Computed values

According to r²SCAN, La4Mg3Ga [P4/mmm] (remark: metallic, and in good metals electrons carry most of the heat) has a bulk over shear modulus of 2.01, a longitudinal sound speed of 3.59 km/s, a transverse sound speed of 1.96 km/s, a mean sound speed of 2.19 km/s, a Debye temperature of 209 K and a minimum lattice thermal conductivity of 0.43 W/(m K).

At the r²SCAN level, RbCeO(AsO4) [C2/c] shows a field gradient Vzz (As) of -1.05 ×10²¹ V/m², a field gradient's asymmetry (As) of 0.49, a quadrupole coupling size (As) of 7.86 MHz and a highest NQR line (As) of 4.09 MHz.

According to r²SCAN, Ti6Rh2N [P2_1/c] has a volume of 14.9 Å³/atom.

According to r²SCAN, Sc2Zr3N4 [P-3m1] has a log moment slope with log volume of -0.26 and a hydrostatic bulk modulus of 198 GPa.